Calculated properties

According to GGA-PBEsol, MgH2 [Imma, no. 74] (started as C2/m) has a relative energy (rutile phase = 0) of 129.2 meV/atom.
At the DFT-LDA level, Sn2FeNbO6 [P4/mmm, no. 123] shows a magnetization M of 0.29 Bohr magnetons per atom.